CoIr3 (I4/mmm) | DFT (r2SCAN) (remark: doubtful) | orbital moment m_orb of the most strongly magnetic element 0.038 μ_B
orthorhombic ScTi2As (Cmcm, orthorhombic), on the lattice of ScZr2As | r2SCAN+D3(BJ) | N(E) within ~0.2 eV of EF 1.209 states/eV per atom
trigonal In3BN2P2 (P3m1, trigonal), at 3 GPa | DFT (r2SCAN) | N(E) within ~0.2 eV of EF 0.079 states/eV per atom
orthorhombic WB | DFT (r2SCAN) | d_max from W to its first coordination shell 2.483 Å